Calculated properties

LaLu₃O₆ (Cm) by r2SCAN+D4 -> atomic volume 14 Å³/atom
ordered Sb₂S₀.₅Te₂.₅ (Cm), sheet, 2 layers by DFT (PBEsol) (remark: doubtful) -> ionisation energy 4.6 eV
SrCu₂Se₂ (P3̄m1) by TASK -> calculated band gap 1.6 eV
Pt₅In₃ (Pbam) by hybrid DFT (HSE06) -> formation energy per atom -0.6 eV per atom